Calculated properties

Compound; Space group; System; Functional; Mean atomic volume [Å^3/atom]
SrAgGa3; #42; -; r2SCAN+D4; 21.0
W2S3Te; #156; -1% axial strain in the [11-20] direction; r2SCAN+D3(BJ); 19.4